## 2H-tungsten diselenide, vacancy-N pair (V_Se–N_Se), 2H polytype, at the measured lattice, charge -1, atom: W with 1 N at 1.99 Å and 4 Se at 2.52 to 2.54 Å, 2.0 Å from the defect
HSE06 ΔSCF on r2SCAN geometries results
remark: such values missed their lab check, which had only other elements; the ground state's spin is unsure
W 4f BE shift vs. pristine crystal: -0.22 eV